Calculated properties

palladium (111) surface, bare before adsorption, with 11.4 × 10¹⁴ F atoms/cm² adsorbed, periodic surface cell, 0.79 nm² in area / r2SCAN+rVV10 (remark: a rebuilt layer, which a real surface needn't reach; from a provisional projection; its electronic state is in doubt; r2SCAN+rVV10's magnetism here may be an artefact) / F-Pd ICOHP (avg.), added F attached to 2 Pd: -2.12 eV / mean BO(F–Pd) by ICOBI, added F bonded to 2 Pd: 0.28